Simulation summary

Within MACE-MPA-0 (machine-learned potential), hexagonal AgCuGa2O4 in P-6m2 (at 1.5 GPa) is found to have a volume of 11.9 Å³ per atom.
Na2SiS3 in Cmc21 was studied in r2SCAN+D3(BJ)-ATM, where its volume equals 23.4 Å³ per atom.
tetragonal CaIrGe3 in I4mm was studied in PBEsol, where its volume equals 19.2 Å³ per atom.
Within HSE06, monoclinic ordered Al0.5In0.5P0.25As0.25Sb0.5 in Cm is found to have a volume of 27.9 Å³ per atom.